Computed values

* monoclinic Hf5ZrN6 (space group P2/m), As_N (site 2 of 4), substituted fraction x = 1/12: GGA-PBEsol a-axis lattice constant 5.619 Å, b 3.244 Å, lattice parameter c 7.927 Å, average distance from the impurity site to the 6 nearest atoms 2.477 Å, per-atom volume change ΔV/V_0 5.623 %
* tetragonal Ga2AlBi3 (space group I-4m2): GGA-PBEsol a-axis lattice constant 4.483 Å, lattice parameter c 18.97 Å, mass per unit volume 6.913 g/cc, mean NN distance 2.741 Å, separation of the closest pair of atoms 2.739 Å
* Ta2WMo (space group C2/m): GGA-PBEsol a-axis lattice constant 5.599 Å, b 8.949 Å, lattice parameter c 2.798 Å, β angle of the conventional unit cell 110.2 °
* orthorhombic Ni2GeSi (space group Pmm2): GGA-PBEsol a-axis lattice constant 3.175 Å, b 3.218 Å, lattice parameter c 4.731 Å, mass per unit volume 7.493 g/cc, mean NN distance 2.333 Å, separation of the closest pair of atoms 2.305 Å
* trigonal CdZnO2 (space group P3m1), Sn_Cd (site 2 of 3), substituted fraction x = 1/12: GGA-PBE a-axis lattice constant 3.438 Å, lattice parameter c 17.08 Å, average distance from the impurity site to the 4 nearest atoms 2.102 Å, per-atom volume change ΔV/V_0 0.455 %
* orthorhombic silver selenide (Ag2Se) (space group Cmcm): GGA-PBEsol a-axis lattice constant 4.603 Å, b 7.765 Å, lattice parameter c 7.276 Å, mass per unit volume 7.527 g/cc, mean NN distance 2.533 Å, separation of the closest pair of atoms 2.501 Å [lab value: Ag2Se (α, orthorhombic, P212121): density = 8.24 g/cm³ (X-ray)]
* trigonal WSiC2 (space group P3m1), Cr_W (site 1 of 2), substituted fraction x = 1/8: GGA-PBEsol a-axis lattice constant 3.085 Å, lattice parameter c 10.97 Å, average distance from the impurity site to the 4 nearest atoms 1.927 Å, per-atom volume change ΔV/V_0 -1.061 %
* Zr2CSn MAX phase (space group P63/mmc), B_C, substituted fraction x = 1/8: GGA-PBE a-axis lattice constant 3.390 Å, lattice parameter c 14.71 Å, average distance from the impurity site to the 6 nearest atoms 2.355 Å, per-atom volume change ΔV/V_0 0.803 %
* WTeSe (space group C2/m): PBE+D3(BJ) a-axis lattice constant 27.35 Å, b 3.383 Å, lattice parameter c 5.833 Å, mass per unit volume 9.770 g/cc, mean NN distance 2.594 Å, β angle of the conventional unit cell 100.3 °
* cubic ScNi2 (space group Fd-3m), Al_Ni, substituted fraction x = 1/16: GGA-PBE a-axis lattice constant 6.953 Å, average distance from the impurity site to the 6 nearest atoms 2.441 Å, per-atom volume change ΔV/V_0 1.578 %
* beta-silicon nitride (space group P63/m), C_N (site 2 of 2), doped with 12.5% carbon: GGA-PBEsol a-axis lattice constant 7.654 Å, lattice parameter c 2.949 Å, average distance from the impurity site to the 3 nearest atoms 1.799 Å, per-atom volume change ΔV/V_0 2.654 %
* cubic Ge5C3 (space group P-43m): GGA-PBEsol a-axis lattice constant 4.869 Å